According to r²SCAN, C2 Nb3 Sn2 Zr1 in P3m1, #156 has a states at the Fermi level of 0.51 per eV per atom.